DFT results

MACE-MPA-0 (machine-learned potential) run on MgZn4Te5 in I-4m2 finished: stiffness matrix element C44 = 24.70 GPa, VRH Poisson's ratio = 0.317, longitudinal wave velocity of the polycrystalline aggregate = 3.691 km/s, S-wave velocity of the polycrystalline material = 1.911 km/s, θ_D from the mean sound velocity = 203.2 K
PBEsol run on Ge4SSe3 in R-3m finished: stiffness matrix element C44 = 72.12 GPa, VRH Poisson's ratio = 0.201, longitudinal wave velocity of the polycrystalline aggregate = 4.919 km/s, S-wave velocity of the polycrystalline material = 3.008 km/s, θ_D from the mean sound velocity = 359.2 K
MACE-MPA-0+D3(BJ) (machine-learned potential) run on ZnCa4O5 in I4, tetragonal finished: stiffness matrix element C44 = 69.53 GPa, VRH Poisson's ratio = 0.244, longitudinal wave velocity of the polycrystalline aggregate = 7.191 km/s, S-wave velocity of the polycrystalline material = 4.184 km/s, θ_D from the mean sound velocity = 588.2 K
MACE-MPA-0 (machine-learned potential) run on KSnP in R3m finished: stiffness matrix element C44 = 16.52 GPa, VRH Poisson's ratio = 0.238, longitudinal wave velocity of the polycrystalline aggregate = 3.988 km/s, S-wave velocity of the polycrystalline material = 2.338 km/s, θ_D from the mean sound velocity = 249.7 K
EAM (force field) run on Mg2ZrCu in I4/mmm finished: stiffness matrix element C44 = 52.95 GPa, VRH Poisson's ratio = 0.340, longitudinal wave velocity of the polycrystalline aggregate = 5.218 km/s, S-wave velocity of the polycrystalline material = 2.572 km/s, θ_D from the mean sound velocity = 322.8 K
PET-OMat-S (machine-learned potential) run on ZnYAlCa in P4mm, tetragonal finished: stiffness matrix element C44 = 41.55 GPa, VRH Poisson's ratio = 0.253, longitudinal wave velocity of the polycrystalline aggregate = 4.691 km/s, S-wave velocity of the polycrystalline material = 2.697 km/s, θ_D from the mean sound velocity = 307.9 K
LDA run on YCu2Pb in Fm-3m finished: stiffness matrix element C44 = 43.98 GPa, VRH Poisson's ratio = 0.339, longitudinal wave velocity of the polycrystalline aggregate = 3.764 km/s, S-wave velocity of the polycrystalline material = 1.856 km/s, θ_D from the mean sound velocity = 238.2 K
PET-OMat-S (machine-learned potential) run on RhTaTi2 in P4/mmm, tetragonal finished: stiffness matrix element C44 = 81.77 GPa, VRH Poisson's ratio = 0.390
MACE-MPA-0 (machine-learned potential) run on Cu2NiTa in P4mm, tetragonal (remark: doubtful: it relaxed to a cell whose proportions differ from the given one's by over 8%) finished: stiffness matrix element C44 = 88.98 GPa, VRH Poisson's ratio = 0.365, longitudinal wave velocity of the polycrystalline aggregate = 4.210 km/s, S-wave velocity of the polycrystalline material = 1.942 km/s, θ_D from the mean sound velocity = 274.8 K
PET-OMat-S (machine-learned potential) run on ZnBeTe2 in P3m1, trigonal finished: stiffness matrix element C44 = 24.14 GPa, VRH Poisson's ratio = 0.259, longitudinal wave velocity of the polycrystalline aggregate = 4.061 km/s, S-wave velocity of the polycrystalline material = 2.316 km/s, θ_D from the mean sound velocity = 258.3 K
SevenNet-0 (machine-learned potential) run on CaInGeH in P3m1 finished: stiffness matrix element C44 = 13.40 GPa, VRH Poisson's ratio = 0.364, longitudinal wave velocity of the polycrystalline aggregate = 3.394 km/s, S-wave velocity of the polycrystalline material = 1.569 km/s, θ_D from the mean sound velocity = 192.7 K
PET-OMAD-S+D3(BJ) (machine-learned potential) run on AgAlCl4 in I-4 (remark: doubtful: it relaxed to a cell whose proportions differ from the given one's by over 8%) finished: stiffness matrix element C44 = 6.45 GPa, VRH Poisson's ratio = 0.357, longitudinal wave velocity of the polycrystalline aggregate = 2.528 km/s, S-wave velocity of the polycrystalline material = 1.192 km/s, θ_D from the mean sound velocity = 136.6 K
MACE-MPA-0 (machine-learned potential) run on GaInLi2O4 in I-4, tetragonal finished: stiffness matrix element C44 = 64.61 GPa, VRH Poisson's ratio = 0.295, longitudinal wave velocity of the polycrystalline aggregate = 5.539 km/s, S-wave velocity of the polycrystalline material = 2.988 km/s, θ_D from the mean sound velocity = 429.4 K
PET-OMat-S (machine-learned potential) run on Al3PdZr3Si2 in P-62m, hexagonal finished: stiffness matrix element C44 = 82.07 GPa, VRH Poisson's ratio = 0.341, longitudinal wave velocity of the polycrystalline aggregate = 5.885 km/s, S-wave velocity of the polycrystalline material = 2.889 km/s, θ_D from the mean sound velocity = 374.4 K
PET-MAD-S 1.6 (machine-learned potential) run on RhKTe2 in R-3m, rhombohedral finished: stiffness matrix element C44 = 21.20 GPa, VRH Poisson's ratio = 0.270, longitudinal wave velocity of the polycrystalline aggregate = 3.450 km/s, S-wave velocity of the polycrystalline material = 1.936 km/s, θ_D from the mean sound velocity = 211.4 K
SOGGA run on PtPdBr6 in R-3, rhombohedral finished: stiffness matrix element C44 = 9.05 GPa, VRH Poisson's ratio = 0.369, longitudinal wave velocity of the polycrystalline aggregate = 2.890 km/s, S-wave velocity of the polycrystalline material = 1.317 km/s, θ_D from the mean sound velocity = 153.5 K
HSE06 run on AgPtSc2 in P4/mmm, tetragonal finished: stiffness matrix element C44 = 52.42 GPa, VRH Poisson's ratio = 0.335, longitudinal wave velocity of the polycrystalline aggregate = 4.249 km/s, S-wave velocity of the polycrystalline material = 2.116 km/s, θ_D from the mean sound velocity = 264.8 K
PET-OMAD-S (machine-learned potential) run on Al4P2AsSb in I-42m finished: stiffness matrix element C44 = 46.70 GPa, VRH Poisson's ratio = 0.277, Vickers hardness (empirical model) = 5.482 GPa, longitudinal wave velocity of the polycrystalline aggregate = 5.965 km/s, S-wave velocity of the polycrystalline material = 3.311 km/s, θ_D from the mean sound velocity = 386.2 K
SevenNet-0 (machine-learned potential) run on ZrScO in P4/nmm, tetragonal finished: stiffness matrix element C44 = 48.11 GPa, VRH Poisson's ratio = 0.387, longitudinal wave velocity of the polycrystalline aggregate = 5.581 km/s, S-wave velocity of the polycrystalline material = 2.401 km/s, θ_D from the mean sound velocity = 324.1 K
PET-MAD-S 1.6 (machine-learned potential) run on Al5N3P2 in R3m, rhombohedral finished: stiffness matrix element C44 = 57.75 GPa, VRH Poisson's ratio = 0.289, Vickers hardness (empirical model) = 10.05 GPa, longitudinal wave velocity of the polycrystalline aggregate = 8.833 km/s, S-wave velocity of the polycrystalline material = 4.815 km/s, θ_D from the mean sound velocity = 666.2 K
PET-OMAD-S (machine-learned potential) run on ZrV2B6 in P6/mmm finished: stiffness matrix element C44 = 217.9 GPa, VRH Poisson's ratio = 0.152, longitudinal wave velocity of the polycrystalline aggregate = 9.742 km/s, S-wave velocity of the polycrystalline material = 6.241 km/s, θ_D from the mean sound velocity = 998.7 K
PET-OMat-S (machine-learned potential) run on HgAg2GeTe4 in I-42m, tetragonal finished: stiffness matrix element C44 = 19.10 GPa, VRH Poisson's ratio = 0.349, longitudinal wave velocity of the polycrystalline aggregate = 2.949 km/s, S-wave velocity of the polycrystalline material = 1.421 km/s, θ_D from the mean sound velocity = 147.8 K
PBEsol run on In7PAs6 in R3m finished: stiffness matrix element C44 = 23.69 GPa, VRH Poisson's ratio = 0.296, Vickers hardness (empirical model) = 4.064 GPa, longitudinal wave velocity of the polycrystalline aggregate = 4.115 km/s, S-wave velocity of the polycrystalline material = 2.216 km/s, θ_D from the mean sound velocity = 243.2 K
MACE-MPA-0 (machine-learned potential) run on HfBaLi2O4 in I-42m, tetragonal finished: stiffness matrix element C44 = 19.75 GPa, VRH Poisson's ratio = 0.309, longitudinal wave velocity of the polycrystalline aggregate = 4.235 km/s, S-wave velocity of the polycrystalline material = 2.226 km/s, θ_D from the mean sound velocity = 303.8 K
PET-OMAD-S (machine-learned potential) run on Zn2BeMgS4 in R3m, rhombohedral finished: stiffness matrix element C44 = 25.38 GPa, VRH Poisson's ratio = 0.313, longitudinal wave velocity of the polycrystalline aggregate = 5.933 km/s, S-wave velocity of the polycrystalline material = 3.098 km/s, θ_D from the mean sound velocity = 388.6 K
SevenNet-0 (machine-learned potential) run on CuPt2Ti in I4/mmm, tetragonal finished: stiffness matrix element C44 = 61.19 GPa, VRH Poisson's ratio = 0.398, longitudinal wave velocity of the polycrystalline aggregate = 4.229 km/s, S-wave velocity of the polycrystalline material = 1.738 km/s, θ_D from the mean sound velocity = 239.3 K
PBEsol run on AgLaMg2 in F-43m, cubic finished: stiffness matrix element C44 = 26.53 GPa, mean ρ_0 × λ over crystal directions = 41.27 10⁻¹⁶ Ω m², VRH Poisson's ratio = 0.318, longitudinal wave velocity of the polycrystalline aggregate = 3.901 km/s, S-wave velocity of the polycrystalline material = 2.017 km/s, θ_D from the mean sound velocity = 234.2 K
PBEsol run on NbRhSi in F-43m finished: stiffness matrix element C44 = 100.1 GPa, VRH Poisson's ratio = 0.323, longitudinal wave velocity of the polycrystalline aggregate = 6.466 km/s, S-wave velocity of the polycrystalline material = 3.309 km/s, θ_D from the mean sound velocity = 432.3 K
MACE-MPA-0 (machine-learned potential) run on ZnZrSc2 in P4mm, tetragonal finished: stiffness matrix element C44 = 50.40 GPa, VRH Poisson's ratio = 0.274, longitudinal wave velocity of the polycrystalline aggregate = 4.440 km/s, S-wave velocity of the polycrystalline material = 2.476 km/s, θ_D from the mean sound velocity = 294.9 K
PET-OMAD-S (machine-learned potential) run on In5AgLa in P4/mmm, tetragonal finished: stiffness matrix element C44 = 17.64 GPa, VRH Poisson's ratio = 0.351, longitudinal wave velocity of the polycrystalline aggregate = 3.196 km/s, S-wave velocity of the polycrystalline material = 1.532 km/s, θ_D from the mean sound velocity = 175.7 K
EAM (force field) run on MoW2Ta3 in P4/mmm, tetragonal finished: stiffness matrix element C44 = 112.2 GPa, VRH Poisson's ratio = 0.317, longitudinal wave velocity of the polycrystalline aggregate = 4.676 km/s, S-wave velocity of the polycrystalline material = 2.421 km/s, θ_D from the mean sound velocity = 315.3 K
PET-OMat-S (machine-learned potential) run on SnCu2BeTe4 in I-4, tetragonal finished: stiffness matrix element C44 = 31.44 GPa, VRH Poisson's ratio = 0.296, longitudinal wave velocity of the polycrystalline aggregate = 3.718 km/s, S-wave velocity of the polycrystalline material = 2.001 km/s, θ_D from the mean sound velocity = 220.1 K